[optPBE-vdW] PSF3 (Pmn21): bulk elastic modulus = 10 GPa
[HSE12] O5 Sc2 Sn1 (Cmc21) (remark: without LO-TO splitting): highest-frequency Γ mode without LO–TO splitting = 734 cm⁻¹
[HSE06 hybrid DFT] RhPt2Sn2 (P-3m1), on the lattice of RhPt2Ga2 (remark: without LO-TO splitting): highest-frequency Γ mode without LO–TO splitting = 268 cm⁻¹
[PET-OMat-S (machine-learned potential)] TiTaGe2 (Pmmm) (remark: without LO-TO splitting): highest-frequency Γ mode without LO–TO splitting = 302 cm⁻¹
[PET-OMat-S+D3(BJ) (machine-learned potential)] Ga1 In1 Lu3 N5 (Imm2): atomic volume = 12 Å3/atom
[DFT (PBEsol)] Ba4 Br1 H1 N2 (R-3m) (remark: doubtful): relative permittivity ε_r (electronic contribution, averaged over directions) = 6.271, isotropically averaged refractive index n(λ → ∞) = 2.504
[OFR2] Cd1 O3 Sr2 (Imm2), ε_biax = +0.8% in the (001) plane: atomic volume = 16 Å3/atom
[SevenNet-0 (machine-learned potential)] CaRhCoP2 (I-4m2) (remark: without LO-TO splitting): highest-frequency Γ mode without LO–TO splitting = 349 cm⁻¹